{"compound": "film of a-Si₀.₇P₀.₃O₂.₁₅ on 4H-SiC", "method": "dielectric-dependent PBE0", "remark": "a learned potential made the glass", "calculated insulator gap [eV]": 9.371}
{"compound": "amorphous Al0.5Hf0.5O1.07N0.46 on 4H-SiC", "method": "dielectric-dependent PBE0", "remark": "a learned potential made the glass", "calculated insulator gap [eV]": 4.774}
{"compound": "amorphous Ca0.5P0.5O1.5N0.17 on Ge", "method": "dielectric-dependent PBE0", "remark": "a learned potential made the glass; this method failed its lab check", "calculated insulator gap [eV]": 7.664}
{"compound": "film of a-Ba₀.₈Nb₀.₂O₁.₃ on GaN", "method": "dielectric-dependent PBE0", "remark": "a learned potential made the glass", "calculated insulator gap [eV]": 4.606}